Calculated properties

According to DFT (PBEsol), oxygen substituting for nitrogen (site 4 of 4) in alpha-Si3N4 (P31c, trigonal) (1 of 16 replaced) (remark: doubtful) has a total magnetization of the cell of 0.154 μ_B and a maximum spin magnetic moment on a single atom of 0.004 μ_B. At the r2SCAN meta-GGA level, Zr2TaNb5N5 (Pmm2) shows a DOS within ~0.4 eV of E_F of 0.550 states/eV per atom.